Computed values

[DFT (PBE)] AlGaIn₂Se₆, 2D form, +6% equibiaxial in-plane strain: harmonic average of the effective mass of holes over crystal directions = 0.619 m_e
[DFT (PBE)] CaPbTi2O6 (space group Pmm2): static dielectric constant ε0 = 22.1 [experimental value: Ca0.50Pb0.50TiO3 (alloy): static permittivity 525 (298 K, approximate, ~80 nm thick polycrystalline film)]
[MACE-MPA-0 (machine-learned potential)] BaTiO3 (space group Amm2), +3% uniaxial strain along [100]: E_strained − E_unstrained = 6.000 meV atom⁻¹, uniaxial stress (tension positive) = 4.752 GPa
[rev-vdW-DF2] Ge₂Sc₂Te₅ (space group P3̄m1, trigonal), +1.6% biaxial strain in (0001), no Poisson relaxation: E_strained − E_unstrained = 4.032 meV atom⁻¹, average of the two in-plane principal stresses (tension taken as positive) = 1.428 GPa
[MACE-MPA-0 (machine-learned potential)] O₄SiTi (space group P4̄2₁m, tetragonal), in the unit cell of GeSiO₄: bulk modulus K = 302 GPa
[DFT (PBE)] AlCo₃SiY (space group P6₃/mmc, hexagonal): mass density = 6.277 g cm⁻³, average nearest-neighbor distance = 2.457 Å, a = 5.224 Å, cell parameter along the c axis = 7.182 Å, mean distance d_avg of the 8 nearest atoms from the Co site = 2.478 Å
[DFT-LDA] PbSiC2 (space group P3m1): elastic stiffness constant C13 = 52.16 GPa, elastic stiffness constant C33 = 404.6 GPa, elastic stiffness constant C44 = 93.56 GPa
[DFT (PBEsol)] Ni3Fe (space group I4/mmm): net spin moment = 1.12 μ_B/atom [experimental value: Fe0.25Ni0.75 (Pm-3m): saturation moment per atom 1.22 μB (single crystal, 300 K, atomically ordered, volume magnetization)]
[WC] MgCdZn2O4 (space group P3m1), P3m1 order with 30% unlike pairs (remark: doubtful: it includes the strain energy of another functional's geometry): energy per atom referenced to the P3m1-ordered phase with 20% unlike pairs = -1.583 meV atom⁻¹
[PET-OMAD-S (machine-learned potential)] InAl2Sb3 (space group P1), +4.5% uniaxial strain along [001]: E_strained − E_unstrained = 12.28 meV atom⁻¹, uniaxial stress (tension positive) = 2.823 GPa
[PBEsol+U] SrMgNi4O8 (space group I-4m2), spins ferromagnetic: harmonic average of the effective mass of holes over crystal directions = 3.511 m_e, maximum local spin moment = 0.907 μ_B
[GFN1-xTB (tight binding)] NbWS4, sheet, +2% biaxial strain in its plane: near-Fermi-level density of states (DOS, window half-width ≈ 0.2 eV) = 0.884 states/eV per atom, E_strained − E_unstrained = 8.064 meV atom⁻¹, mean in-plane 2D stress (positive = tensile) = 1.831 N/m
[DFT (PBEsol)] LaNi2Si2 (space group I4/mmm), on the lattice of LaNi2Ge2: near-Fermi-level density of states (DOS, window half-width ≈ 0.2 eV) = 0.777 states/eV per atom
[PET-OMat-S (machine-learned potential)] FePtNi2 (space group R-3m) (remark: without LO-TO splitting): highest Γ-point phonon frequency = 292 cm^-1
[DFT-LDA] GeSiO4 (space group F-43m), on the lattice of SnSiO4 (remark: doubtful): harmonic average of the effective mass of holes over crystal directions = 1.732 m_e
[rigid-ion Morse (force field)] CoMnO₆Ti₂ (space group R3, rhombohedral) (remark: not the ground state): softest optical mode frequency at q = 0 (negative if unstable) = 150.1 cm^-1
[HSE06@PBE] InAlN2 (space group P3m1), -2% biaxial strain in the (10-10) plane: calculated minimum direct energy gap = 2.144 eV [experimental value: Al0.5In0.5N (alloy, wurtzite, P63mc): optical gap 2.56 eV (film, sputtered on sapphire, degenerate n-type 10^20-10^21 cm-3, Burstein-Moss shifted)]
[r2SCAN meta-GGA] CSi₃ (space group R3m, rhombohedral), -3% axial strain in the [0001] direction (remark: without LO-TO splitting): highest Γ-point phonon frequency = 768 cm^-1
[DFT (PBEsol)] ordered Sn₀.₂₅Ge₀.₆₂₅Si₀.₁₂₅ (space group R3m, rhombohedral), -3% isotropic strain within the (0001) plane: calculated energy gap = 0.00 eV
[DFT-LDA] OZn, 2D form: softest optical mode frequency at q = 0 (negative if unstable) = 110.3 cm^-1
[WC] CoFe₆Ni₅ (space group P4/mmm, tetragonal) (remark: doubtful: the average over energy may be far from the value at the Fermi level itself, and can even change the other way): near-Fermi-level density of states (DOS, window half-width ≈ 0.4 eV) = 0.831 states/eV per atom
[DFT (PBEsol)] Si₆Sn₅ (space group C2/c, monoclinic), external pressure of 6 GPa: maximum first-shell Sn–neighbour separation r_max = 3.231 Å, relative volume variation = -7.544 %
[DFT (PBEsol)] AgLuP₂Zn (space group P3m1, trigonal) (remark: without LO-TO splitting): highest Γ-point phonon frequency = 307 cm^-1
[DFT-LDA] NNaO₃ (space group R32, rhombohedral), +6.75% shear, axes [11̄00] and [0001]: E_strained − E_unstrained = 1.874 meV atom⁻¹, shearing stress = 0.751 GPa